r2SCAN meta-GGA predicts that tetragonal BaTe2 (I4/mcm, no. 140) ((001) plane strained biaxially by +2%, remaining dimensions unchanged) has a hole eff. mass (directional harmonic avg.) of 0.434 m₀, an E_strain of 7.081 meV per atom and a mean biaxial stress (tension positive) of 1.450 GPa.